Computed values

RhF₆ on Al/Rh-terminated RhAl(110) in the presence of preadsorbed fluorine (9.9 × 10¹⁴ atoms/cm²), lateral cell area: 1.01 nm²
functional: RPBE//rev-vdW-DF2
remark: the same calculation in rev-vdW-DF2 missed its lab check on clean surfaces; the surface itself rearranges; the layer rearranges into a lower form than its reference; an adsorbed state may be short-lived; it may split as it lands; the layer has a lower arrangement that the search missed; the search may have missed a lower arrangement of the layer; may include a further rebuilding of the surface
adsorbate binding energy (negative = attractive): -4.94 eV

fcc Ir Σ5(001) twist GB with Mn solute, substituted for Ir, areal solute concentration 1.35 atoms/nm²
functional: LDA + Landauer transport
remark: the same calculation in r2SCAN missed its lab check on pure metals' clean boundaries; what a magnetic solute adds depends strongly on the functional; may not be converged
spin-up channel area-specific resistance: 1.27 fΩ m²
specific resistance for spin-down electrons: 1.32 fΩ m²

Al₂O₃ on InGaZn₄O₇ (both amorphous), O atom (bonded to 3 Al at 1.74 to 1.96 Å; 2.8 Å from the defect's centre; 2.2 Å into the amorphous Al2O3 from the interface) at an O vacancy with added S (charge 0; 0.1 Å into the amorphous Al2O3 from the interface) in a stack
functional: r2SCAN ΔSCF on HSE06 geometries
remark: atoms' shifts narrowly missed their lab check; one small model of the interface; includes a wider rearrangement of the stack
O 1s core-level shift relative to the same atom in the defect-free structure: -0.54 eV

amorphous Ru36W24C40, melt-quenched
functional: PBEsol
remark: some light atoms bonded to each other; not fully relaxed; a learned potential made the glass
typical W–W NN distance: 2.82 Å
typical nearest-neighbor distance dNN from W sites to Ru atoms: 2.65 Å
typical nearest-neighbor distance dNN from W sites to C atoms: 2.08 Å
typical Ru–Ru NN distance: 2.66 Å
typical nearest-neighbor distance dNN from Ru sites to C atoms: 2.02 Å
typical C–C NN distance: 2.76 Å

an O vacancy holding one H in amorphous In-Ga-Mg oxide (In:Ga:Mg = 1:1:1), mean over sites
functional: HSE06 + transition-state theory with r2SCAN prefactors
remark: a learned potential made the glass; not checked against measurements
log10 of the hop rate (s⁻¹) for the lowest-barrier jump of metal-bound H to form a hydroxyl, charge state +1, 100 °C: -0.6
log10 of the hop rate (s⁻¹) for the lowest-barrier jump of metal-bound H to form a hydroxyl, charge state +1, 250 °C: 3.3
log10 of the hop rate (s⁻¹) for the lowest-barrier jump of metal-bound H to form a hydroxyl, charge state +1, 400 °C: 5.6

Ga₂O₃ in the amorphous phase, O atom (bonded to 3 Ga at 1.85 to 1.92 Å) (the lower in coupling of 2 such), melt-quench model no. 6, without defects
functional: r2SCAN with semicore states
remark: such values missed their lab check; a learned potential made the glass
NQCC C_Q for ¹⁷O: 5.48 MHz

AgCl(100), reaction Ag* + CO(g) → Ag(CO)* at a top Ag atom (originally bonded to 4 Cl), 1.81 nm² cell
functional: r2SCAN+rVV10
remark: not checked against measurements; the whole slab distorted, so it may not be the real surface
ΔE_rxn for the ligand-uptake step: -0.45 eV

clean (100) facet of TiN, ordered monolayer of the sulfonic acid C6H6O3S (R-SO3H → RSO3* + ½ H2, R = phenyl)
functional: optB88-vdW on rev-vdW-DF2 geometries
remark: not checked against measurements; a small difference, which magnifies errors
reaction energy ΔEr per molecule inserted into the monolayer (from 3.20 to 3.74 molecules/nm², negative if downhill): -2.2 eV
reaction energy ΔEr per molecule inserted into the monolayer (from 3.74 to 4.48 molecules/nm², negative if downhill): -2.4 eV

α-cristobalite SiO2(101) with 4.9 F per nm², then modified (O replaced by 2 F: 0.6 per nm²), recoil ejection of SiF2 from the surface, kick along the outward normal to the group SiF2 as a whole, which has 2 Si-O bonds to the surface and whose Si lies 1.00 Å below the highest atom, 1.63 nm² cell at 0 K
functional: HSE06 on r2SCAN geometries
remark: not checked against measurements
frozen-geometry removal energy E_rem of neutral SiF₂: 10.31 eV

amorphous ternary oxide containing indium and zinc in a mole ratio of 1 to 3, Zn atom (neighbours O at 1.88, 1.90 and 1.93 Å; nearest metal Zn at 2.95 Å; 2.45 Å from the defect) at an O vacancy (charge +2; the missing O was bonded to 4 Zn; nearest metals Zn at 1.9 Å, Zn at 2.1 Å, Zn at 2.4 Å, Zn at 2.9 Å and Zn at 2.9 Å)
functional: LAK on r2SCAN geometries
remark: such values missed their lab check; a learned potential made the glass
electric quadrupole interaction constant C_Q(⁶⁷Zn): 53.0 MHz
quadrupolar asymmetry: 0.32

(OH + H)/AlN(10-10) at full coverage (one OH atop each surface Al, one H atop each surface N), band of the N-H stretch of weakly hydrogen-bonded NH bonded to three Al (the lower in wavenumber of 2 such; one mode per cell) at the reacting site after the step O-H* + MoO2Cl2 → O-MoO2Cl* + HCl, A_cell = 0.9 nm²
functional: PBEsol
remark: not checked against measurements; the product may have lower forms
IR intensity per cell with the field normal to the surface: 30 km/mol

bare rutile GeO2(110), ordered monolayer of the alcohol C10H5F17O (R-OH → RO* + H*, R = 1H,1H,2H,2H-perfluorodecyl, H* on a surface anion), 2.24 molecules per nm², 2 per cell
functional: rev-vdW-DF2
remark: this kind of calculation missed its lab check; sensitive to the slab's thickness
monolayer thickness d between the uppermost atoms of the uncoated substrate and of the molecules, neglecting H: 10.0 Å

bare, unpassivated (-111) surface of the monoclinic polymorph of HfO₂, surface Hf atom (bonded to 6 O, and to Cl of the adsorbate; 1.1 Å below the adsorbate-free surface's top heavy atom; one of 2 alike) beside intact adsorbed TaCl5, adsorbed at a surface density of 0.76 × 10¹⁴ per cm²
functional: r2SCAN+rVV10
shortest Hf-O bond distance: 2.07 Å
longest Hf–O bond length: 2.25 Å
length of the Hf-Cl bond to the adsorbed species: 2.68 Å

amorphous In-Zn oxide (In:Zn = 1:1), O atom (bonded to 3 In; 3.54 Å from the defect) at an O vacancy with one H 2.0 Å away (charge -1; as H on metal; the missing O was bonded to 3 In and 1 Zn; the metals nearest to the vacant site are Zn at 1.5 Å, In at 2.0 Å, In at 2.3 Å, In at 2.8 Å and In at 3.0 Å)
functional: HSE06 on r2SCAN geometries
remark: such values missed their lab check; a learned potential made the glass; it may ionize in a larger cell; metals trap two of the electrons, and in HSE06 such forms are almost never as stable as charge +1
NQCC C_Q for ¹⁷O: 4.84 MHz

oxygen interstitial (O_i) in a-InGaZnO₄ quenched at a rate of 270 K/ps, at a site where it rests at charge 0 as a peroxide ion, with O bonded to Zn at 2.01 Å, Zn at 2.05 Å, In at 2.34 Å, and O bonded to Zn at 2.06 Å, Ga at 2.14 Å, Fermi level at the conduction band minimum, against ½O2
functional: HISS
remark: a learned potential made the glass; not checked against measurements, and a related check on crystals missed; one site in one model; includes a lasting rearrangement of the glass
charged-state formation energy (q = 0): 0.76 eV

the reaction CoO(iPr-amd)* → Co(iPr-amd)* + O* on Co(0001), iPr-amd: N,N'-diisopropylacetamidinate
functional: RPBE//rev-vdW-DF2
remark: the barrier may be far too high, as the path may not begin at the reactant's lowest pose
forward activation barrier from the adsorbed reactant: 0.35 eV

zirconium disilicide in Cmcm, #63, In solute, chemical potentials bounded by the elemental phases or spontaneous vacancy formation, competing compounds not considered
functional: optB86b-vdW on r2SCAN geometries
remark: the same calculation in r2SCAN missed its lab check
equilibrium activation energy Q for diffusion via Si vacancies in the Zr-rich limit, measured from its lowest-energy site: 1.03 eV
equilibrium Ea for Si-vacancy-assisted diffusion from the ground-state site, Si-rich: 2.04 eV

the gas-phase dissociative electron attachment e⁻ + As(NEtMe)2(OH) → As(NEtMe)2 + OH⁻
functional: PBE0-D3(BJ)//ωB97X-D3(BJ)
remark: not checked against measurements
thermochemical reaction threshold ΔE(0 K): 1.95 eV

lattice diffusion of Pd in Rh
functional: r2SCAN
remark: this method missed its lab check
energy of substitutional Pd relative to the lowest-energy Pd configuration there: 0.00 eV
E(Pd_Rh + V_Rh pair) − E(most stable Pd state there): 1.71 eV

amorphous InGaZnO_x (In/Ga/Zn molar ratio 3/2/1), O atom (of a hydroxyl; neighbours In at 2.23 Å (which has 6 O), In at 2.27 Å (6 O), In at 2.27 Å (6 O); H at 0.972 Å; 0.97 Å from the defect) at interstitial H (charge -1; as a hydroxyl; nearest metals In at 2.6 Å, In at 2.6 Å, Ga at 2.7 Å, In at 2.7 Å and Ga at 3.0 Å)
functional: r2SCAN ΔSCF
remark: a learned potential made the glass; it may ionize in a larger cell; metals trap two of the electrons, and in HSE06 such forms are almost never as stable as charge +1; without the cell's charged background, about 0.2 eV higher per unit of positive charge
O 1s core-level binding energy shift relative to the O average in the defect-free film: 1.28 eV

amorphous In-Ga oxide (In:Ga = 1:2), O atom (bonded to 1 In and 2 Ga; 3.18 Å from the defect) at an O vacancy holding one H (charge +1; as H on metal; the missing O was bonded to 2 In and 1 Ga; nearest metals Ga at 1.9 Å, In at 2.7 Å, Ga at 3.0 Å, Ga at 3.2 Å and In at 3.2 Å)
functional: LAK on r2SCAN geometries
remark: such values missed their lab check; a learned potential made the glass
NQCC C_Q for ¹⁷O: 3.68 MHz

amorphous InGaZnO_x (In/Ga/Zn molar ratio 2/1/1), O atom (bonded to 1 In, 1 Ga and 1 Zn; 2.49 Å from the defect) at an O vacancy with one H 2.1 Å away (charge -1; as H on metal; the missing O was bonded to 2 In and 1 Ga; the metals nearest to the vacant site are Ga at 1.5 Å, In at 1.7 Å, In at 2.3 Å, Ga at 3.8 Å and In at 3.9 Å)
functional: r2SCAN
remark: not checked against measurements; a learned potential made the glass; metals trap two of the electrons, and in HSE06 such forms are almost never as stable as charge +1; without the cell's charged background, about 0.2 eV higher per unit of positive charge; with the core hole its sign may differ
initial-state O 1s binding energy relative to the average for oxygen in the defect-free film: -0.07 eV
initial-state O 1s core-level binding energy shift relative to the same atom in the defect-free structure: 0.06 eV

reaction Al(CH3)2Cl* → Al(CH3)Cl* + CH3* on Al-terminated γ-TiAl(110) precovered with 17.5 F per nm², lateral cell area: 1.37 nm²
functional: harmonic transition-state theory on rev-vdW-DF2
remark: this method missed its lab check on clean surfaces' barriers; the surface itself rearranges; the layer has a lower arrangement that the search missed; the barrier may be too high, as the path starts above the reactants' lowest state; the search may have missed a lower arrangement of the layer; may include a further rebuilding of the surface; DFT didn't follow the whole path; may be too fast, as any rise to the separated fragments isn't counted
log10 kf(200 °C) in s⁻¹: -0.1
log10 kf(300 °C) in s⁻¹: 2.1
log10 kf(400 °C) in s⁻¹: 3.7

m-phase HfO₂(001) on an amorphous SiO₂ layer, O atom (bonded to 3 Hf at 2.05 to 2.12 Å; 0.3 Å from the defect's centre; 3.1 Å into the monoclinic HfO2 from the interface) at an O vacancy (charge +2; 3.4 Å into the monoclinic HfO2 from the interface) in a stack
functional: r2SCAN ΔSCF on HSE06 geometries
remark: atoms' shifts narrowly missed their lab check; one small model of the interface; atoms move off their sites; the defect has rebonded away from its first site
O 1s core-level shift relative to the same atom in the defect-free structure: 1.34 eV